DFT results

Crystal	Functional	Theoretical energy gap of PbFI [eV]
1L-PbFI/1L-BiTeCl	HSE06 with r2SCAN's spin-orbit shift	2.77